{"compound": "Hf2NbAl", "space_group": "Fm-3m, cubic", "method": "r2SCAN", "net magnetization [Bohr magnetons per atom]": 0.00}
{"compound": "Zr3Cu3C", "space_group": "Fd-3m", "method": "r2SCAN", "rigidity modulus [GPa]": 74, "Young's modulus (Y) [GPa]": 192}